Calculated properties

HISS predicts that an O vacancy with added S near the interface of amorphous HfO2 on amorphous InGaZnO4 (0.8 Å into the amorphous InGaZnO4 from interface 1) (remark: one site in one model; includes a wider rearrangement of the stack; not checked against measurements) has a binding energy (positive if bound) relative to a free S atom (charge +1 before and after) of 3.83 eV and a binding energy (positive if bound) relative to a free S atom (charge 0 before and after) of 4.41 eV.